SnSiGe2 (space group #26), (010) slab, slab thickness 7.1 Å, H-passivated / HSE06 / theoretical bandgap energy 1.2 eV
WSi3C4 (space group #8), (010) slab, 7.7 Å thick film / r2SCAN / theoretical bandgap energy 0.0 eV
BaCa3Se4 (space group #123), (110) slab, 15.3 Å thick film / PBEsol / theoretical bandgap energy 1.8 eV
ScAlN2 (space group #129), (001) slab, 8.4 Å thick film / HSE06 / theoretical bandgap energy 1.9 eV
WMo2O8 (space group #164) / HSE06 / theoretical bandgap energy 0.0 eV
V2Ni3 (space group Cmcm), (100) surface, 6.3 Å film / r2SCAN / theoretical bandgap energy 0.0 eV
AcCN2F (space group #11), (010) slab, 8.2 Å thick film / HISS / theoretical bandgap energy 4.8 eV
Cr3Si4 (space group #139) / HSE06 / theoretical bandgap energy 0.0 eV
KSrCaBiO5 (space group #44) / PBEsol+D3(BJ) / theoretical bandgap energy 1.4 eV
Mg2Au3Bi (space group P4/mmm) / HSE06 / theoretical bandgap energy 0.0 eV
Hf3TiBi4 (space group Pmmn), sheet, 2 layers / r²SCAN+D3(BJ) / theoretical bandgap energy 0.0 eV
IrRhCo2 (space group #119), (100) slab, 5.4 Å thick film / PBEsol / theoretical bandgap energy 0.0 eV
Al5Se8 (space group F-43m), (001) surface, 10.4 Å film / HSE06 / theoretical bandgap energy 0.0 eV
rhombohedral barium bismuthate, (11-20) slab, 9.3 Å thick film / HSEsol / theoretical bandgap energy 1.5 eV
Co3Ni (space group #221), (111) slab, 4.0 Å thick film / rev-vdW-DF2 / theoretical bandgap energy 0.0 eV
CsRbTlBi, film, in (010) orientation,, thickness ≈ 9 Å, indices referred to the ordered cell, Na substituted for the outermost Rb / HISS+SOC (remark: doubtful: the gap is so narrow that the bands may be crossed or inverted) / theoretical bandgap energy 0.1 eV